Simulation summary

V$_{\mathrm{Se}}^{0}$ (site 5 of 7) in trigonal ZrHf$_{3}$Se$_{7}$Te in P3m1 (36-atom cell, from the pure elements) was studied in optB86b-vdW (remark: doubtful: it includes the strain energy of another functional's geometry), where its ΔE$_{f}$ equals 3.69 eV.
Within r2SCAN+D3(BJ)-ATM, Ga$_{\mathrm{i}}^{0}$ in tetragonal Ga$_{4}$Ru$_{4}$Ba$_{3}$ in I$\bar{4}$2m (33-atom cell, from the pure elements) (remark: doubtful: it includes the strain energy of another functional's geometry) is found to have a ΔE$_{f}$ of 1.19 eV.
A neutral In vacancy (site 2 of 3) in In3Ga4AsSb6 in P1 (28-atom cell, from the pure elements) was studied in PET-MAD-S 1.6 (machine-learned potential), where its ΔE$_{f}$ equals 2.64 eV.
Sn$_{\mathrm{i}}^{0}$ in tetragonal SnGa$_{3}$Pt$_{4}$Sr$_{2}$ in P$\bar{4}$m2 (30-atom cell, from the pure elements) was studied in PBEsol (remark: doubtful: a label or description may not fit the structure that was computed), where its ΔE$_{f}$ equals 1.52 eV.
V$_{\mathrm{Ba}}^{0}$ in orthorhombic Al$_{5}$Pd$_{2}$Ba in Immm (32-atom cell, from the pure elements) was studied in HSE06 (remark: doubtful: it includes the strain energy of another functional's geometry), where its ΔE$_{f}$ equals 3.78 eV.
Within r2SCAN+D3(BJ), Cu$_{\mathrm{Pt}}^{0}$ in tetragonal Cu$_{5}$Pt$_{2}$Rh in I4/mmm (32-atom cell, from the pure elements) is found to have a ΔE$_{f}$ of 0.33 eV.
Sr$_{\mathrm{In}}^{0}$ (6-fold site) in cubic In$_{5}$Sr in F$\bar{4}$3m (24-atom cell, In-rich) was studied in LDA (remark: doubtful: it includes the strain energy of another functional's geometry), where its ΔE$_{f}$ equals 0.43 eV.
V$_{\mathrm{V}}^{0}$ in rhombohedral VTi$_{2}$Zr$_{2}$C$_{5}$ in R$\bar{3}$m (40-atom cell, from the pure elements) was studied in HSE06 (remark: doubtful: it includes the strain energy of another functional's geometry), where its ΔE$_{f}$ equals 7.56 eV.
Within r2SCAN+rVV10, a neutral W vacancy (next to 4 Mo and 4 W) in W2Mo in Cmmm (24-atom cell, W-rich) (remark: doubtful: it includes the strain energy of another functional's geometry) is found to have a ΔE$_{f}$ of 3.86 eV.
Within r2SCAN, V$_{\mathrm{P}}^{0}$ in tetragonal Pt$_{5}$ScP in P4/mmm (28-atom cell, from the pure elements) is found to have a ΔE$_{f}$ of 2.90 eV.
A neutral Sc-on-Y antisite (site 2 of 2) in YScInN3 in C2 (48-atom cell, from the pure elements) was studied in r2SCAN+D3(BJ)-ATM+SOC (remark: doubtful: it includes the strain energy of another functional's geometry), where its ΔE$_{f}$ equals -0.28 eV.
Co$_{\mathrm{Al}}^{0}$ (next to 6 Al, 3 Co and 3 Cu) in trigonal Al$_{6}$Cu$_{2}$CoIr in P3m1 (40-atom cell, from the pure elements) was studied in LDA (remark: doubtful: it includes the strain energy of another functional's geometry), where its ΔE$_{f}$ equals 2.03 eV.